First-principles data

## aqueous cleavage of the Sn-O bond of Sn(OH)3-OIn(OH)2(H2O) (a cluster model of an oxide of In, Ga, Zn or Sn, such as IGZO or ITO) by HCl, 1 M pre-complexed etchant, +3 explicit H2O, new metal-ligand bond forms first
B3LYP-D4/C-PCM results
remark: this method missed its lab check; the metal has fewer neighbors than in many solids, so may react far more easily than its film; the metal may hold too few waters; ωB97M-V's barriers on metals are below measured ones; forms with a further bridge, which can be much lower, were left out
Gibbs energy rise at 25 °C (between the two points that set ωB97M-V's barrier): 56.2 kJ/mol

## Σ83 (119)[1-10] symmetric tilt grain boundary in rock-salt HfN
r2SCAN results
remark: not checked against measurements; may depend on the cell's size
work of separation to the crystal's plain, relaxed faces: 1.95 J/m²

## one Ir atom on a perfect, vacancy-free 1T-HfSe2 ML sheet (freestanding)
rev-vdW-DF2 on r²SCAN+rVV10 geometries results
remark: the same calculation in r2SCAN+rVV10 missed its lab check
binding energy (at its deepest site, against the free atom, positive if bound): 5.39 eV
energy relative to the free atom (at the transition state for passing through): -4.35 eV

## gaseous CF2O, 10 Pa in 100 Pa of N2
unimolecular rate theory on CCSD(T)//PBE0-D3(BJ) results
remark: the same calculation in ωB97M-V missed its lab check on main-group rates
log10 of an upper bound on the total one-step unimolecular decomposition rate in s⁻¹ (100 °C): -57.0
log10 of an upper bound on the total one-step unimolecular decomposition rate in s⁻¹ (200 °C): -42.3
log10 of an upper bound on the total one-step unimolecular decomposition rate in s⁻¹ (300 °C): -32.8
log10 of an upper bound on the total one-step unimolecular decomposition rate in s⁻¹ (400 °C): -26.2

## hydroxylated monoclinic ZrO2(-111) with 4.5 bridging OH nm⁻², reaction C4H9O2* + H* → C4H10O2 at a full inhibitor layer of butanal (bound by butanal + H* → C4H9O*; 3.0 per nm²), lateral cell area: 1.33 nm²
rev-vdW-DF2//r²SCAN+rVV10 results
remark: r2SCAN+rVV10 missed its lab check on layers' densities and losses; the reference surface relaxed to a lower form
activation barrier: 0.85 eV
reaction energy (to the adsorbed products): 0.62 eV
reaction energy (to the separated products): 2.23 eV
desorption energy of the gaseous product: 1.61 eV

## Σ83 (735)[11-2] symmetric tilt grain boundary in fluorite NiSi2
PBEsol results
remark: not checked against measurements
work of separation: 2.00 J/m²

## wurtzite BeO (space group P63mc), interstitial Ru, with the pure elements as reservoirs
rev-vdW-DF2 with HSE06 band edges results
remark: a lower state may be missing; an unsure finite-size correction; not checked against measurements
formation energy with Fermi level in mid gap: 12.48 eV
most stable charge with Fermi level in mid gap: 2 e

## α-cristobalite SiO2(101) with 4.9 single silanols per nm², Al atom (bonded to C and 2 Cl, and to O of the surface) of intact adsorbed AlMeCl2, coverage 0.61 per nm²
r²SCAN on r²SCAN+rVV10 geometries results
Bader charge of Al (ground state): 2.36 e
Bader charge of Al (with the core hole, counting its charge): 2.54 e
adsorbate's gain of Bader electrons with the core hole (which overstates the charge transfer): 0.13

## gaseous TaCl3(OEt), name: trichloro(ethoxo)tantalum
ωB97M-V//ωB97X-D3(BJ) results
remark: not checked against measurements
vertical ionization energy: 7.27 eV
adiabatic ionization energy: 6.42 eV
vertical electron affinity: 0.83 eV

## Mo2/Si0.5Ge0.5(100)-(2×1):H (one H per surface dimer atom), energetically lowest form found, including reactive binding to the surface
r²SCAN+rVV10 results
remark: it reacts with the surface, and a lower structure may well be missing
shortest Mo-Mo distance within the cluster: 2.21 Å
shortest distance to a surface H atom: 1.70 Å
net Bader charge on the cluster: 1.47 e
net Hirshfeld spin moment on the cluster: 0.0 μB
adhesion energy against the free cluster frozen in this shape (positive if bound): 4.59 eV

## the gas-phase reaction Hf(NCO)4 → Hf(NCO)3 + NCO
PBE0-D3(BJ) results
remark: not checked against measurements
bond dissociation enthalpy at 298 K: 522.3 kJ/mol
reaction entropy at 298 K and 1 bar: 183 J/(mol K)

## process MoHF(g) + e⁻ → MoF(g) + H⁺(g) + 2e⁻
r²SCAN-D4//ωB97X-D3(BJ) results
remark: not checked against measurements
thermochemical threshold energy at 0 K: 16.14 eV

## Al3Ir (space group P63/mmc, #194)
r2SCAN results
remark: not checked against measurements; the lattice has imaginary phonons at 295 K in one or more functionals
product ρλ of resistivity and mean free path (constant mean free path, along a): 34.6 ×10⁻¹⁶ Ω m²
product ρλ of resistivity and mean free path (constant mean free path, along c): 19.7 ×10⁻¹⁶ Ω m²
product ρλ of resistivity and mean free path (constant mean free path, averaged over directions): 27.6 ×10⁻¹⁶ Ω m²

## wurtzite AlN co-doped with Zn (4.17% of cation sites) and Ge (4.17% of cation sites), zero external stress, random alloy modelled by one Al44Zn2Ge2N48 SQS
r²SCAN+rVV10 results
mean Born effective charge of N (perpendicular to c): -2.53 e
mean Born effective charge of N (along c): -2.68 e

## gaseous CH2FCH=CH2, name: 3-fluoropropene
r²SCAN-D4//ωB97X-D3(BJ) results
adiabatic ionization energy: 9.62 eV

## N2 adsorbed on Si-terminated IrSi(011) (axes b < a < c)
detailed balance with unit sticking on rev-vdW-DF2 results
remark: this method missed its lab check on binding energies
log10 of the desorption rate constant in s⁻¹ (200 °C): 12.2
log10 of the desorption rate constant in s⁻¹ (300 °C): 12.3
log10 of the desorption rate constant in s⁻¹ (400 °C): 12.3